Sr3Au3In8 [Immm]; r²SCAN; (ρλ)_max (worst transport axis) 27.5 ×10⁻¹⁶ Ω m²
Ti2MoMn intermetallic [P4/mmm]; r²SCAN; (ρλ)_max (worst transport axis) 40.2 ×10⁻¹⁶ Ω m²
Br2Cl4CrCs2 [Fmmm]; r²SCAN+U+rVV10; (ρλ)_max (worst transport axis) 171 ×10⁻¹⁶ Ω m²; spin polarization P of the electric current 95 %
Sr3Zn2In2 intermetallic [C2/m]; r²SCAN; (ρλ)_max (worst transport axis) 52.2 ×10⁻¹⁶ Ω m²
Al2FeIr2MnV2 [P-4m2]; r²SCAN; (ρλ)_max (worst transport axis) 48.3 ×10⁻¹⁶ Ω m²
YPtIn6 intermetallic [P4/mmm]; r²SCAN; (ρλ)_max (worst transport axis) 32.1 ×10⁻¹⁶ Ω m²
barium rhodium germanide (BaRh2Ge2) [P21/c]; r²SCAN; (ρλ)_max (worst transport axis) 74.9 ×10⁻¹⁶ Ω m²
TiRh3 [P63/mmc]; r²SCAN; (ρλ)_max (worst transport axis) 9.86 ×10⁻¹⁶ Ω m²
AsBiSSn [Pmm2]; r²SCAN+rVV10; (ρλ)_max (worst transport axis) 333 ×10⁻¹⁶ Ω m²
LaAu3In intermetallic [Cmcm]; r²SCAN; (ρλ)_max (worst transport axis) 17.6 ×10⁻¹⁶ Ω m²
As2BPd8 [C2/m]; r²SCAN; (ρλ)_max (worst transport axis) 21.5 ×10⁻¹⁶ Ω m²
Au2GaAl6 intermetallic [Immm]; r²SCAN; (ρλ)_max (worst transport axis) 23.6 ×10⁻¹⁶ Ω m²
Co2NiCu intermetallic [P4mm]; r²SCAN; (ρλ)_max (worst transport axis) 9.62 ×10⁻¹⁶ Ω m²; spin polarization P of the electric current 56 %
Y11Zn4Al9 intermetallic [Cmmm]; r²SCAN; (ρλ)_max (worst transport axis) 52.5 ×10⁻¹⁶ Ω m²
CrCo5 intermetallic [C2/m]; r²SCAN; (ρλ)_max (worst transport axis) 9.29 ×10⁻¹⁶ Ω m²; spin polarization P of the electric current 0.0 %
strontium calcium indium nitride (Sr2CaInN) [P4/mmm]; r²SCAN+rVV10; (ρλ)_max (worst transport axis) 177 ×10⁻¹⁶ Ω m²